Simulation summary

We ran rVV10 on a sheet of SnO (space group Pnma) (1 layer) and found that its mean distance to the closest neighbouring atom is 2.163 angstrom, its thickness between the outermost atoms is 2.695 angstrom, its a-axis length is 3.427 angstrom and its lattice constant b is 3.886 angstrom.

We ran DFT-PBEsol on a (100)-oriented surface of indium gallium aluminum antimonide InGaAlSb3 (space group Imm2) (8.9 Å thick) and found that its mean distance to the closest neighbouring atom is 2.684 angstrom, its film thickness measured between the outermost atomic centers is 7.318 angstrom and its shortest nearest-neighbor distance is 2.629 angstrom.

We ran DFT-r2SCAN on the (110) surface of half-Heusler ScAuSn (space group F-43m) (11.5 Å film) and found that its mean distance to the closest neighbouring atom is 2.756 angstrom, its film thickness measured between the outermost atomic centers is 9.659 angstrom and its shortest nearest-neighbor distance is 2.660 angstrom.

We ran PBE+D3(BJ) on a sheet of Ga2SeS (space group P-3m1) (4 layers) and found that its mean distance to the closest neighbouring atom is 2.409 angstrom, its thickness between the outermost atoms is 28.30 angstrom and its average interlayer distance d is 7.889 angstrom.

When the (010) surface of CoCuGeSi (space group Pmc21) (11.5 Å film) is calculated with DFT-PBEsol, the mean distance to the closest neighbouring atom is 2.308 angstrom, the film thickness measured between the outermost atomic centers is 10.13 angstrom and the shortest nearest-neighbor distance is 2.235 angstrom.

We ran DFT-PBE on a (0001) film of Pb (about 15 Å thick, with Ge for the outermost Pb) and found that its mean distance to the closest neighbouring atom is 3.155 angstrom, its thickness between the outermost atoms is 10.67 angstrom and its shortest interatomic distance between a substituted site and the remainder of the film is 3.068 angstrom.

We ran DFT-PBE on a (11-20)-oriented surface of nickel monoaluminide (space group R-3m) (6.8 Å thick) and found that its mean distance to the closest neighbouring atom is 2.456 angstrom, its film thickness measured between the outermost atomic centers is 5.599 angstrom and its shortest nearest-neighbor distance is 2.376 angstrom.

We ran DFT-PBEsol on a (11-20)-oriented surface of ordered AlAs0.5Sb0.5 (space group P3m1) (6.3 Å thick) and found that its mean distance to the closest neighbouring atom is 2.496 angstrom, its film thickness measured between the outermost atomic centers is 4.889 angstrom and its shortest nearest-neighbor distance is 2.422 angstrom.

When the (11-20) surface of ScAlN2 (space group R-3m) (6.1 Å film) is calculated with DFT-PBE, the mean distance to the closest neighbouring atom is 1.975 angstrom, the film thickness measured between the outermost atomic centers is 4.668 angstrom and the shortest nearest-neighbor distance is 1.904 angstrom.

When the (010) surface of HfZrO4 (space group Pmmn) (5.4 Å film) is calculated with DFT-PBEsol, the mean distance to the closest neighbouring atom is 2.064 angstrom, the film thickness measured between the outermost atomic centers is 3.753 angstrom and the shortest nearest-neighbor distance is 2.024 angstrom.

When a (100)-oriented surface of orthorhombic nickel monosilicide (space group Pnma) (10.4 Å thick) is calculated with DFT-PBE, the mean distance to the closest neighbouring atom is 2.286 angstrom, the film thickness measured between the outermost atomic centers is 9.459 angstrom and the shortest nearest-neighbor distance is 2.247 angstrom.

We ran DFT-PBEsol on a (110)-oriented surface of CuAu-type NiPt (9.5 Å thick) and found that its mean distance to the closest neighbouring atom is 2.564 angstrom, its film thickness measured between the outermost atomic centers is 7.547 angstrom and its shortest nearest-neighbor distance is 2.540 angstrom.